Compound	Symmetry	System	Method	Electron affinity [eV]	observed
β-SiC (110) surface	-	12.3 Å thick hydrogen-passivated film	r2SCAN	3.10	-
rutile ZnF2 (001) surface	#136	thickness t = 6.3 Å	LDA	3.89	-
Cd2HgSeTe2 (11-20) surface	#156	thickness t = 4.5 Å	HSEsol	3.43	-
YAl2N3 (100) surface	#11	thickness t = 11.1 Å	HSE06@PBE	2.84	-
Bi4Sb2Te6S3	-	sheet	PBEsol	4.62	-
low quartz (SiO2)	-	(0001) facet, thickness t = 9.2 Å	PBE0@PBE	3.90	SiO2 (phase not stated): electron affinity 0.9 eV
CdZrCSe (11-20) surface	#156	thickness t = 6.0 Å	PBE0@PBE	1.81	-
InGaAlN3	Cm	(010) surface, 9.8 Å film	HSE06@PBE	3.74	-